DFT results

| formula | symmetry | case | theory | result |
|---|---|---|---|---|
| LiNi | Pm-3m | - | PW91 | average Fermi velocity 3.898 10⁵ m/s |
| ordered W0.5Mo0.5Te2 | - | 2D sheet | r2SCAN meta-GGA | computed energy gap 1.11 eV |
| β-indium(II) selenide | - | - | rev-vdW-DF2 | stiffness matrix element C33 36.11 GPa; stiffness matrix element C44 7.82 GPa; ν (Hill average) 0.278 |
| ZnCd2MgS4 | Cm, monoclinic | on the lattice of MgCd2ZnSe4 | vdW-DF-C09 | harmonic average of the effective mass of holes over crystal directions 0.376 m₀ |